Computed values

| crystal | space group | system | theory | remark | result |
|---|---|---|---|---|---|
| tetragonal Mg<sub>5</sub>Sr | P4/mmm | neutral strontium vacancy, 54-atom simulation cell, Mg-rich chemical potentials | PBEsol | - | defect formation enthalpy ΔH<sub>f</sub> 1.22 eV |
| La2Y3LuO9 | P3m1 | neutral H interstitial, 45-atom cell | DD-RSH-CAM | - | calculated largest energy gap near the Fermi level 4.568 eV; calculated E<sub>gap</sub> (HOMO-LUMO) 1.839 eV; total magnetization of the cell 1 μ_B; largest on-site spin moment 0.078 μ_B |
| tetragonal In<sub>2</sub>La<sub>4</sub>O | I4/mmm | neutral oxygen vacancy, 35 atoms per supercell | vdW-DF3-opt2 | - | D(E) averaged from about 0.4 eV below to about 0.4 eV above E<sub>F</sub> 1.016 states/eV per atom |
| tetragonal Ga<sub>4</sub>Zn<sub>3</sub>Sr<sub>2</sub>Ge | P-4m2 | neutral antisite germanium on the zinc sublattice (4-fold site), 30 atoms per supercell | HSE06 | - | D(E) averaged from about 0.4 eV below to about 0.4 eV above E<sub>F</sub> 0.254 states/eV per atom |
| cubic ZnMgSr<sub>2</sub> | Fm-3m | (110) face, d<sub>slab</sub> = 5.6 Å | PBEsol | - | surface energy σ 0.51 J m-2 |
| orthorhombic Co<sub>7</sub>InMn<sub>4</sub>Si<sub>4</sub> | Immm | small pair separation | r²SCAN+rVV10 | doubtful | E(pair) − E(isolated defects) -0.836 eV |
| CaPtAl | P4/nmm | - | MACE-MPA-0 (machine-learned potential) | without LO-TO splitting | highest-frequency Γ mode without LO–TO splitting 302 cm-1 |
| TlAcI | - | neutral antisite thallium on the iodine sublattice in a sheet, 24 atoms per supercell | r²SCAN | - | CBM depth below vacuum 3.60 eV |
| tetragonal ScLiF<sub>4</sub> | I4<sub>1</sub>/a | - | r²SCAN+rVV10 | - | formation enthalpy -3.95 eV per atom |
| ScVB4 | P6/mmm | - | HSE12 | - | calculated band gap E<sub>g</sub> 0.00 eV |
| monoclinic Ga<sub>2</sub>Zn<sub>3</sub>Ag<sub>2</sub> | C2/m | (001) face, d<sub>slab</sub> = 19.6 Å | AM05 | doubtful: it includes the strain energy of another functional's geometry | surface energy σ 0.87 J m-2 |
| orthorhombic SnSb<sub>3</sub> | Pmm2 | - | LDA | - | D(E) averaged from about 0.4 eV below to about 0.4 eV above E<sub>F</sub> 0.446 states/eV per atom |
| Fe4Pd5 | I4/mmm | (100) surface, 8.0 Å film | GAM | doubtful: it includes the strain energy of another functional's geometry | surface energy σ 1.53 J m-2 |
| monoclinic ZrLa<sub>2</sub>CaO<sub>6</sub> | P2<sub>1</sub>/c | (010) face, d<sub>slab</sub> = 9.0 Å | HSE06 | - | ionisation energy 6.16 eV |
| rhombohedral CdPbSTe | R3m | (11-20) face, d<sub>slab</sub> = 4.2 Å | HSE06@PBE | - | calculated band gap E<sub>g</sub> 2.40 eV |
| monoclinic Sn<sub>2</sub>GeSi<sub>2</sub> | C2/m | - | vdW-DF3-opt1 | - | D(E) averaged from about 0.2 eV below to about 0.2 eV above E<sub>F</sub> 0.051 states/eV per atom |